Simulation summary

Q: What does PET-OMAD-S (machine-learned potential) give for Cd$_{2}$SSe in R3m (ε$_{biax}$ = +2% in the (0001) plane)?
A: The energy difference ΔE with respect to the unstrained lattice is 5.752 meV/atom and the mean in-plane normal stress in the tension-positive convention is 1.740 GPa.

Q: What does PET-MAD-S 1.6+D3(BJ) (machine-learned potential) give for GeMg$_{2}$N$_{4}$Si in Pc (ε_[100] = -0.8%, uniaxial)?
A: The energy difference ΔE with respect to the unstrained lattice is 0.605 meV/atom and the stress along the uniaxial loading direction (positive for tension) is -2.139 GPa.

Task: estimate the PBE+D3(BJ) result for Cl$_{4}$Hf in P2/c (ε_[001] = -2%, uniaxial).
Answer: energy difference ΔE with respect to the unstrained lattice 1.331 meV/atom and stress along the uniaxial loading direction (positive for tension) -0.705 GPa

Task: estimate the PET-OMAD-S (machine-learned potential) result for F$_{2}$O$_{9}$Pb$_{2}$Ti$_{4}$ in C2/m (+3.38% [010]/[100] shear strain).
Answer: energy difference ΔE with respect to the unstrained lattice 2.348 meV/atom and stress in shear 1.810 GPa

Q: What does GGA-PBEsol give for wurtzite AlSb in P63mc (-2.25% biaxial strain in the (10-10) plane)?
A: The energy difference ΔE with respect to the unstrained lattice is 10.36 meV/atom and the mean in-plane normal stress in the tension-positive convention is -2.534 GPa.

Task: estimate the GGA-PBEsol result for Ge$_{2}$Si$_{3}$Sn in P3m1 (uniaxial ε_[1-100] = +2.25%, ε$_{⊥}$ = 0).
Answer: energy difference ΔE with respect to the unstrained lattice 4.649 meV/atom and stress along the uniaxial loading direction (positive for tension) 2.928 GPa

Q: What does GGA-PBE give for wurtzite ZnSe in P63mc (+1.5% biaxial strain in the (0001) plane, other dimensions held)?
A: The energy difference ΔE with respect to the unstrained lattice is 5.057 meV/atom and the mean in-plane normal stress in the tension-positive convention is 1.968 GPa.

Q: What does r2SCAN+rVV10 give for SiTeZr in P4/nmm (ε$_{biax}$ = +0.5% in the (100) plane)?
A: The energy difference ΔE with respect to the unstrained lattice is 0.442 meV/atom and the mean in-plane normal stress in the tension-positive convention is 0.662 GPa.

Task: estimate the GGA-PBE result for Al$_{2}$B$_{3}$Sb$_{5}$ in I-4m2 (+1% biaxial strain in (001), no Poisson relaxation).
Answer: energy difference ΔE with respect to the unstrained lattice 2.238 meV/atom and mean in-plane normal stress in the tension-positive convention 1.553 GPa

Task: estimate the SevenNet-0 (machine-learned potential) result for AlInN$_{2}$ in P3m1 (ε$_{biax}$ = -0.5% in the (0001) plane).
Answer: energy difference ΔE with respect to the unstrained lattice 0.688 meV/atom and mean in-plane normal stress in the tension-positive convention -1.669 GPa

Q: What does MACE-MPA-0 (machine-learned potential) give for B$_{4}$CoFe$_{2}$Ni in Pm (ε$_{biax}$ = +2% in the (010) plane)?
A: The energy difference ΔE with respect to the unstrained lattice is 5.313 meV/atom and the mean in-plane normal stress in the tension-positive convention is 5.348 GPa.

Q: What does GGA-PBEsol give for cubic InN (ε_[110] = +3%, uniaxial)?
A: The energy difference ΔE with respect to the unstrained lattice is 5.824 meV/atom and the stress along the uniaxial loading direction (positive for tension) is 4.065 GPa.

Task: estimate the SevenNet-0 (machine-learned potential) result for Ge$_{2}$Ta in P6$_{2}$22 (uniaxial ε_[0001] = +1%, ε$_{⊥}$ = 0).
Answer: energy difference ΔE with respect to the unstrained lattice 1.438 meV/atom and stress along the uniaxial loading direction (positive for tension) 2.799 GPa

Task: estimate the MACE-MPA-0 (machine-learned potential) result for CdMgO$_{4}$Zn$_{2}$ in P3m1 (+2.25% biaxial strain in (0001), no Poisson relaxation).
Answer: energy difference ΔE with respect to the unstrained lattice 9.523 meV/atom and mean in-plane normal stress in the tension-positive convention 4.814 GPa

Q: What does GGA-PBEsol give for AgLuP$_{2}$Zn in P3m1 (ε_[0001] = +1%, uniaxial)?
A: The energy difference ΔE with respect to the unstrained lattice is 0.653 meV/atom and the stress along the uniaxial loading direction (positive for tension) is 1.191 GPa.

Q: What does r²SCAN give for O$_{8}$Rb$_{3}$Ta in I-42m (ε_[100] = +2.4%, uniaxial)?
A: The energy difference ΔE with respect to the unstrained lattice is 1.846 meV/atom and the stress along the uniaxial loading direction (positive for tension) is 1.571 GPa.